1. Co in P6/mmm, (0001) surface, 6.4 Å film: PBEsol density of states within about 0.2 eV of the Fermi energy 1.259 states/eV per atom, DOS spin polarization near E$_{F}$ -75.79 %, maximum atom-resolved spin moment 1.697 Bohr magnetons, M$_{orb}$ for the most magnetic atomic species 0.067 Bohr magnetons